First-principles data

Calculations on monoclinic Ga<sub>3</sub>Al<sub>4</sub>As<sub>7</sub> in Cm, No. 8 with hybrid DFT (HSE06) yield a calculated widest gap near the Fermi level of 2.084 eV and a calculated gap between filled and empty levels of 2.084 eV.

With EV93, we obtain for the (110) tetragonal Sc<sub>2</sub>ZrPd<sub>3</sub> surface in P4/mmm, No. 123 (9.1-Å-thick slab) a density of states within about 0.2 eV of the Fermi level of 0.869 states/eV per atom.

Calculations on As-site Sn (next to 3 Ga and 1 In) in monoclinic InGa<sub>3</sub>N<sub>2</sub>As<sub>2</sub> in Pm, No. 6 (substituted fraction x = 1/8) with hybrid DFT (HSE06) (remark: doubtful: it includes the strain energy of another functional's geometry) yield a substitution energy of 2.19 eV.

With DFT (r2SCAN), we obtain for rhombohedral HgGa<sub>4</sub>P<sub>4</sub>Se in R3m, No. 160 a mean electron mass of 0.11 m_e.

Calculations on Sn-site In (next to 6 S) in monoclinic Sn<sub>3</sub>PtS<sub>7</sub>Se in Cm, No. 8 (substituted fraction x = 1/6) with MS1 (remark: doubtful) yield a net spin moment of the cell of 0.924 μB and a largest spin moment on one atom of 0.156 μB.

Calculations on Li2RuBr6 in P-31m with OFR2 (remark: doubtful: it includes the strain energy of another functional's geometry) yield an energy of formation of -1.06 eV/atom.

With HSE06+D3(BJ), we obtain for Se-site Sb in monoclinic P<sub>2</sub>Se in P2<sub>1</sub>/m, No. 11 (substituted fraction x = 1/8) (remark: doubtful: the moment doesn't fit the electron count, so bands are partly filled on this k-mesh) a calculated gap between filled and empty levels of 0.000 eV, a net spin moment of the cell of 0.750 μB and a largest spin moment on one atom of 0.334 μB.

Calculations on Rh4Cu in I4/m with rev-vdW-DF2 yield a calculated band gap of 0.00 eV.

Calculations on tetragonal Ta<sub>3</sub>Au<sub>2</sub> in I4/mmm, No. 139 with PET-MAD-S 1.6 (machine-learned potential) yield a lowest optical phonon at the zone centre (negative if imaginary) of 91.05 cm⁻¹.

Calculations on the (100) surface of VO2 in I4/m (10.0 Å film) with DFT (r2SCAN) yield a surface energy of 0.54 J/m2.

Calculations on CaLa2CoBi in P4/mmm with r2SCAN+rVV10 yield a density of states within about 0.4 eV of the Fermi level of 0.535 states/eV per atom.

With r2SCAN+D3(BJ), we obtain for TaMoSe3Te in Cm an energy of formation of -0.72 eV/atom.

With DD-PBE0, we obtain for neutral interstitial O in tetragonal CsAgO in I4/mmm, No. 139 (36 atoms/cell) a calculated gap between filled and empty levels of 2.339 eV.

Calculations on a neutral Zr vacancy (site 4 of 4) in Zr5Ti3N8 in Cmm2 (32-atom cell, from the pure elements) with hybrid DFT (HSE06) (remark: doubtful: it includes the strain energy of another functional's geometry) yield a defect formation energy of 2.77 eV.

With vdW-DF-cx, we obtain for monoclinic CSi<sub>7</sub> in C2/m, No. 12 a calculated band gap of 0.00 eV.

Calculations on Zn-site Fe (site 1 of 3) in monoclinic Zn<sub>3</sub>BPO<sub>7</sub> in Cm, No. 8 (substituted fraction x = 1/12) with DD-RSH-CAM yield a calculated widest gap near the Fermi level of 6.006 eV, a calculated gap between filled and empty levels of 6.006 eV, a net spin moment of the cell of 4 μB and a largest spin moment on one atom of 3.669 μB.

Calculations on the (11-20) rhombohedral BaHfP<sub>2</sub> surface in R-3m, No. 166 (5.8-Å-thick slab) with mTASK yield an electron affinity of 2.51 eV.

With hybrid DFT (HSE06), we obtain for a neutral missing P atom (site 4 of 8) in monoclinic In<sub>4</sub>Ga<sub>3</sub>AlP<sub>8</sub> in Pm, No. 6 (32-atom cell, chemical potentials of the pure elements) (remark: doubtful: it includes the strain energy of another functional's geometry) a defect formation energy of 2.86 eV.

Calculations on a neutral missing W atom (next to 8 W) in tetragonal NbW<sub>5</sub>Mo<sub>2</sub> in I4/mmm, No. 139 (32 atoms/cell) with DFT (r2SCAN) yield a mean outward shift of the defect site's first shell of neighbours of -0.022 Å and a largest shift of a host atom of 0.025 Å.

With MS-PBEl, we obtain for the (001) monoclinic Au<sub>3</sub>Ag<sub>2</sub>In<sub>2</sub> surface in C2/m, No. 12 (12.9-Å-thick slab) (remark: doubtful: it includes the strain energy of another functional's geometry) a surface energy of 0.86 J/m2.

With hybrid DFT (HSE06), we obtain for rhombohedral ordered GaP<sub>0.125</sub>As<sub>0.875</sub> in R3, No. 146 a calculated gap between filled and empty levels of 0.142 eV.

With DFT (PBEsol), we obtain for Hf2TeSe7 in Pm a longitudinal speed of sound in a polycrystal of 3.336 km/s, a transverse speed of sound in a polycrystal of 2.134 km/s and an elastic Debye temperature of 240.4 K.

Calculations on the (101) surface of Hf2TiGe2 in P4/mbm (9.8 Å film) with r2SCAN+SOC (remark: doubtful: it includes the strain energy of another functional's geometry) yield a surface energy of 2.25 J/m2.

With DFT (PBEsol), we obtain for a (010)-oriented slab of TaPd<sub>6</sub>Cu<sub>5</sub> (approximately 12 Å in thickness, {110}-oriented with respect to the parent tetragonal axes) a lattice constant a of 3.938 Å, a lattice constant b of 6.984 Å, a mean distance to the nearest neighbour of 2.586 Å and a height between the outermost atoms of 9.767 Å.